DFT results

a-SiO2 with 4.1 F/nm², ligand transfer F* + AlCl2(CH3) → Cl* + AlFCl(CH3), which hands Cl to a top Si atom (originally bonded to 3 O and 1 F), simulation cell with a 1.45 nm² cross-section parallel to the surface | RPBE//r2SCAN+rVV10 (remark: not checked against measurements; one patch of a glass that a learned potential made; the surface is metastable, as it has a lower form) | adsorption energy before reaction (negative if bound): 0.08 eV | reaction energy (from the separated reactants to the separated products): 0.29 eV | reaction energy (from the separated reactants to the adsorbed products, before desorption): 0.86 eV | desorption energy of the gaseous product: -0.56 eV